DFT results

[harmonic transition-state theory on rev-vdW-DF2] reaction IrO(MeCp)* → Ir(MeCp)* + O* on Ir(100) (remark: this method missed its lab check on barriers; an adsorbate's ring lies on the surface, and has nearly left its metal): log10 of the forward rate constant in s⁻¹ (200 °C) = 6.2, log10 of the forward rate constant in s⁻¹ (300 °C) = 7.3, log10 of the forward rate constant in s⁻¹ (400 °C) = 8.1
[harmonic transition-state theory on r²SCAN+rVV10//rev-vdW-DF2] N2O* dissociation to N2* and O* on the Rh(111) surface with 1.9 preadsorbed EtCp ligands per nm², 1.57 nm² cell (remark: the same calculation in rev-vdW-DF2 missed its lab check on clean surfaces' barriers; no saddle was found on the path; the slab's lower magnetic state isn't used): log10 of the forward rate constant in s⁻¹ (200 °C) = 13.0, log10 of the forward rate constant in s⁻¹ (300 °C) = 13.1, log10 of the forward rate constant in s⁻¹ (400 °C) = 13.1, log10 of the backward rate constant in s⁻¹ (300 °C, per site at unit coverages) = -7.6, log10 of the reaction probability per collision from the gas (300 °C, if the layer doesn't block it) = 0.0
[harmonic transition-state theory on r²SCAN+rVV10//rev-vdW-DF2] reaction Ru(C2H5)Cp(CO)2* → Ru(C2H5)(CO)2* + (Cp)* on Ru(0001) precovered with 10.1 O per nm², 1.59 nm² cell (remark: the same calculation in rev-vdW-DF2 missed its lab check on clean surfaces' barriers; a lower path may have been missed; DFT didn't follow the whole path; may be too fast, as any rise to the separated fragments isn't counted): log10 of the forward rate constant in s⁻¹ (200 °C) = -6.1, log10 of the forward rate constant in s⁻¹ (300 °C) = -2.3, log10 of the forward rate constant in s⁻¹ (400 °C) = 0.3, log10 of the reaction probability per collision from the gas (300 °C, if the layer doesn't block it) = -7.3